Calculations on cubic Cs2PoI6 (Fm-3m) (element: Cs) with r2SCAN+rVV10 yield a minimum phonon wavenumber over q = 0 optical modes and cell-doubling modes (r²SCAN with a dispersion correction) of 9 cm^-1. With r2SCAN+rVV10, we obtain for orthorhombic RbAgSe4 (P212121) a minimum phonon wavenumber over q = 0 optical modes and cell-doubling modes (r²SCAN with a dispersion correction) of 16 cm^-1.